DFT results

TlSe [P63/mmc] by r2SCAN => electronic DOS in a window of about ±0.2 eV centered on the Fermi energy 0.504 states/eV per atom, average electron speed at the Fermi level 5.713 10⁵ m/s
InTlAsCl [Fmmm] by LDA (remark: without LO-TO splitting) => top zone-centre optical mode 222 1/cm
AlGaInSb3 [P1], atomic ordering with Cm symmetry by PBEsol => a 4.433 Å, unit-cell parameter b 8.850 Å, lattice parameter c 9.914 Å, mass per unit volume 5.192 g cm⁻³, mean nearest-neighbour (NN) spacing 2.689 Å
TiZrBa2O6 [P4/mmm] by PET-MAD-S 1.6 (machine-learned potential) => average volume per atom 13.8 Å³/atom
Fe4MgCaO8 [R3m] by PET-OMat-S (machine-learned potential) => K0 142 GPa
Ni2LuB2C [I4/mmm], ε_biax = +3% in the (001) plane, all other strains zero by CHGNet 0.3.0 (machine-learned potential) => strain energy 17.24 meV atom⁻¹, average in-plane stress (tensile positive) 8.743 GPa
TaNbN2 [P4/mmm] by PBEsol => average volume per atom 10.5 Å³/atom
TiZrPb2O6 [Fm-3m] by r2SCAN => a 8.093 Å, mass per unit volume 8.138 g cm⁻³, mean nearest-neighbour (NN) spacing 2.154 Å, d_min(Pb–first shell) 2.862 Å, maximum distance from Pb to its first-shell neighbors 2.862 Å
2H-SiGe by r2SCAN+rVV10 => longitudinal wave speed cL in a polycrystal 6.580 km s⁻¹, transverse elastic wave velocity in the polycrystal 4.009 km s⁻¹, Debye temperature ΘD from the average sound velocity 476.7 K
Sn2S3Se [Imm2] by LDA => calculated Eg (direct) 0.624 eV
RuCo3Si4 [R3] by optB88-vdW => total magnetic moment per atom 0.10 μB/atom
Ti5C2N3 [C2/m], (001) biaxial strain, ε = +0.5% by PET-OMat-S (machine-learned potential) => average volume per atom 9.9 Å³/atom
ZrCo2SrO6 [P4/mmm], under 12 GPa by MACE-MPA-0 (machine-learned potential) => average volume per atom 10.2 Å³/atom
Ag2S [Cmcm], (100) biaxial strain, ε = +1.2% by PBEsol (remark: without LO-TO splitting) => top zone-centre optical mode 300 1/cm
α-GeTe [R3m] by PBE (remark: without LO-TO splitting) => top zone-centre optical mode 138 1/cm; vs measured: highest zone-centre phonon 122 cm⁻¹ (rhombohedral, A1 mode, Raman)
BiAs [F-43m] by PBE => average volume per atom 37.8 Å³/atom
Hf2SrPbO6 [I-42m] by r2SCAN (remark: doubtful) => orientationally averaged effective hole mass (harmonic average) 1.904 mₑ
CrZrN2 [P4/mmm] by PBEsol => electronic DOS in a window of about ±0.2 eV centered on the Fermi energy 0.352 states/eV per atom, average electron speed at the Fermi level 5.803 10⁵ m/s, spin polarization near the Fermi level 16.22 %, shear modulus (VRH average) 155.2 GPa, Young's modulus (Voigt–Reuss–Hill average) 384.5 GPa, elastic stiffness constant C11 470.6 GPa
PbGeSiO6 [P2] by SevenNet-l3i5 (machine-learned potential) (remark: without LO-TO splitting) => top zone-centre optical mode 1049 1/cm
Ga2Li2SSe3 [P3m1] by PBE+D3(BJ) => average volume per atom 19.1 Å³/atom
SnTi2BaO6 [P4/mmm] by MACE-MPA-0 (machine-learned potential) => average volume per atom 12.8 Å³/atom
ZnHgTe2 [R3m], ε_biax = +3.6% in the (11-20) plane, all other strains zero by MACE-MPA-0 (machine-learned potential) => lowest zone-center optical phonon frequency (negative if imaginary) 34.36 1/cm
1T-HfSe2 [P-3m1] by PET-OMat-S+D3(BJ) (machine-learned potential) => average volume per atom 24.3 Å³/atom
Nb2LiNaO6 [R3], ε_biax = -3.6% in the (0001) plane, all other strains zero by PBEsol (remark: doubtful) => CBM effective mass 1.59 mₑ
TiO2 [Fd-3m], ε_biax = +3% in the (001) plane, all other strains zero by GFN1-xTB (tight binding) => strain energy 15.94 meV atom⁻¹, average in-plane stress (tensile positive) 3.767 GPa
Be3B2O6 [P42/mnm] by PET-OMat-S+D3(BJ) (machine-learned potential) => average volume per atom 7.0 Å³/atom
orthorhombic ZrSrO3 [Pnma] by vdW-DF-C09 => calculated Eg (direct) 3.693 eV
GaSe, nanosheet by PBEsol => electron affinity χ 3.77 eV
VCrTa3C5 [R3m] by PET-OMat-S (machine-learned potential) => lowest zone-center optical phonon frequency (negative if imaginary) 75.87 1/cm
PbMgO2, nanosheet, ε_biax = -3% in plane by RPBE => calculated Eg (direct) 3.158 eV
Ag3As [Pmm2] by r2SCAN => maximum distance from As to its first-shell neighbors 2.998 Å
HgNSe3 [C2/m] by LDA => average volume per atom 20.4 Å³/atom